Q: What does DFT-HSE06 give for trigonal ordered Sn$_{2}$ZnS$_{1.5}$Se$_{1.5}$ (P3m1)?
A: The calculated band gap is 0.87 eV.

Q: What does HISS+SOC give for orthorhombic ordered Ba$_{0.5}$Sr$_{0.5}$SbO$_{2}$Cl (Amm2)?
A: The volume is 19.7 Å³ per atom.